{"compound": "gaseous ReH2⁺", "system": "quintet, cation of: rhenium dihydride", "method": "ωB97X-D3(BJ)", "Re-H distance (center to ligand) [Å]": 1.634, "H-Re-H angle [degrees]": 94}